Calculated properties

With r2SCAN ΔSCF on r2SCAN+rVV10 geometries, we obtain for a C atom (in C6H19HfN4; bonded to 2 H, N and C; one of 2 alike) of the adsorbed product of the step O-Hf(NEtMe)3* + N2H4 → O-Hf(NEtMe)2(NHNH2)* + HNEtMe (earlier: Hf(NEtMe)4 binds at O-H and loses NEtMe as HNEtMe) on OH-terminated α-cristobalite SiO2(101) bearing 4.9 single Si–OH groups per square nanometer (coverage 0.61 per nm²) (remark: its lab check passed, but had no case like this; the product may have lower forms) a core-level C 1s binding energy (from the vacuum level of the adsorbate-free surface, calibrated to one measured line) of 290.75 eV.